Computed values

Formula  Space group  System  Method  Remark  Formation energy [eV/atom]
AuCa6Pt5  Immm  -  optPBE-vdW  doubtful: it includes the strain energy of another functional's geometry  -0.98
Fe8S4SeTe3  I4mm  -  PET-OMat-S (machine-learned potential)  doubtful: it includes the strain energy of another functional's geometry  -0.31
PdPt3S8  R-3m  -  PET-MAD-S 1.6+D3(BJ) (machine-learned potential)  -  -0.49
Ca5Mg  P4/mmm  -  DFT-HSE06  doubtful: it includes the strain energy of another functional's geometry  -0.02
BaCu2Ni  R3m  -  DFT (LDA)  doubtful: it includes the strain energy of another functional's geometry  0.00
Hf3SeTe7Zr  Cm  ultrathin sheet, 1 layer  rVV10  -  -0.72
Ru3CoNiAl5  P4mm  -  DFT-HSE06  doubtful: it includes the strain energy of another functional's geometry  -0.76
BGaInSb3  Imm2  -  PET-MAD-S 1.6 (machine-learned potential)  -  0.12